First-principles data

When CuScS2 [Pnma] is calculated with r2SCAN+rVV10, the total (electronic + ionic) dielectric constant is 18.
When PbAu2(CN)4 [I4/mmm, #139] is calculated with r2SCAN+rVV10, the total (electronic + ionic) dielectric constant is 38.
When LuThO3I [P4/nmm, #129] is calculated with r2SCAN+rVV10, the total (electronic + ionic) dielectric constant is 16.
We ran r2SCAN+D4 on La2O2(SO4) (lanthanum oxysulfate) [C2/c, #15] and found that its total (electronic + ionic) dielectric constant is 14.